* Sr2GeF8 (space group C2/m): r2SCAN (remark: doubtful) directionally averaged hole effective mass (harmonic mean) 2.688 m0
* Co9ZnGa2 (space group P4/mmm), (001)-plane biaxial strain: -4.5%: r2SCAN total magnetic moment per atom 1.14 μ_B/atom
* CsO2I (space group C2/c): r2SCAN lowest Γ-point phonon frequency excluding acoustic modes (imaginary reported as negative) 43.37 cm⁻¹, absorption edge at α = 10 μm⁻¹ 4.322 eV, R at 589 nm 11.70 %, 589 nm refractive index 2.040, optical constant k at λ = 589 nm 0.000, 193 nm refractive index 1.512
* Sc2HfAs3 (space group I4/mmm): PBEsol density of states within about 0.2 eV of the Fermi energy 0.278 states/eV per atom
* CsZn4Bi2As (space group P4/mmm): LDA lowest Γ-point phonon frequency excluding acoustic modes (imaginary reported as negative) -55.45 cm⁻¹
* BaP2O4H4 (space group Ccce), +1% uniaxial strain along [001], other dimensions held: GW (G₀W₀@PBEsol) calculated min. direct gap 7.692 eV
* Zr2MnZn (space group P4/mmm), pressurized to 7.5 GPa: LDA volume 15.5 Å³ per atom
* Mg2Mn4Se4TeS (space group Cm): PBEsol total magnetic moment per atom 1.67 μ_B/atom